With harmonic transition-state theory on optB88-vdW//rev-vdW-DF2, we obtain for the reaction RuCp2* + H* → Ru(Cp)* + CpH* on Ru(10-15) (remark: the same calculation in rev-vdW-DF2 missed its lab check on barriers; an adsorbate's ring lies on the surface, and has nearly left its metal; only an estimate, as no saddle converged) a log10 of the reverse rate coefficient in s⁻¹ per surface site at 300 °C, for unit coverages of the reacting species of -8.2.

Calculations on the elementary step N2O* → NO* + N* on CH2CHCH2-covered Rh(111) with 3.0 preadsorbed CH2CHCH2 per nm² (1.01 nm² surface supercell) with harmonic transition-state theory on RPBE//rev-vdW-DF2 yield a log10 of the reverse rate coefficient in s⁻¹ per surface site at 300 °C, for unit coverages of the reacting species of -3.8 and a log10 of the probability of reaction per impinging gas molecule at 300 °C, provided the layer does not block it of -10.7.

With harmonic transition-state theory on rev-vdW-DF2, we obtain for on Mo(110), the step Mo(cyclo-C(CHCH3)CHCHCHCH)(a) → Mo(a) + cyclo-C(CHCH3)CHCHCHCH(a) (remark: this method missed its lab check on barriers) a log10 of the reverse rate coefficient in s⁻¹ per surface site at 300 °C, for unit coverages of the reacting species of 10.8.